Computed values

Zn<sub>7</sub>Al (No. 225) was studied in hybrid DFT (HSE06), where its formation enthalpy equals 0.04 eV atom⁻¹.